{"compound": "Ca₂Au₃In", "space_group": "Fmmm, No. 69", "method": "r2SCAN", "electron occupation of the 5d subshell per gold atom": 9.8, "occupied Au 5d band centre relative to EF [eV]": -4.44, "electron occupation of the 5s subshell per indium atom": 1.6, "occupied In 5s band centre relative to EF [eV]": -5.54, "electron occupation of the 5p subshell per indium atom": 2.8, "occupied In 5p band centre relative to EF [eV]": -2.35}
{"compound": "SrRh₂Zn₂", "space_group": "I4/mmm, No. 139", "method": "r2SCAN", "σ_abs/V for a small spherical nanoparticle in water at λ = 400–700 nm [μm²/μm³]": 16, "σ_abs/V for a small spherical nanoparticle in water at λ = 700–1350 nm [μm²/μm³]": 5.2}
{"compound": "BaSnRuO₆", "space_group": "P3̄1c, No. 163", "method": "r2SCAN shifted to the HSE06 gap", "long-wavelength limit of the optical refractive index n∞": 2.27, "high-frequency dielectric constant": 5.16, "RI at 589 nm": 2.49, "long-wavelength Δn": 0.208, "optical anisotropy Δn (589 nm)": 0.315, "absorption threshold for vertical transitions at α = 1 μm⁻¹ [eV]": 1.74}
{"compound": "Cs₂RbCu₂F₇", "space_group": "I4/mmm, No. 139", "method": "r2SCAN+U", "magnetic moment per atom [μB/atom]": 0.00}
{"compound": "Ca₄RhCu₃", "space_group": "Pmm2, No. 25", "method": "r2SCAN", "shear modulus [GPa]": 21.3, "Young's modulus (Y) [GPa]": 54.9, "lateral contraction ratio ν": 0.29, "density [g cm⁻³]": 4.06, "bulk modulus [GPa]": 43.0, "universal anisotropy index (5G_V/GR + KV/KR − 6)": 0.23}
{"compound": "LaGaSn", "space_group": "Cc, No. 9", "method": "r2SCAN", "N_5d(EF) of La in states/(eV·La atom)": 0.089, "N_4f(EF) of La in states/(eV·La atom)": 0.021, "N_4s(EF) of Ga in states/(eV·Ga atom)": 0.004, "N_4p(EF) of Ga in states/(eV·Ga atom)": 0.040, "N_5s(EF) of Sn in states/(eV·Sn atom)": 0.004, "N_5p(EF) of Sn in states/(eV·Sn atom)": 0.027}
{"compound": "Ca₈P₅", "space_group": "Amm2, No. 38", "method": "r2SCAN+rVV10", "density [g cm⁻³]": 2.40}
{"compound": "Y2Rh9B6", "space_group": "P6/mmm", "method": "r2SCAN", "V/N [Å³ per atom]": 13.5}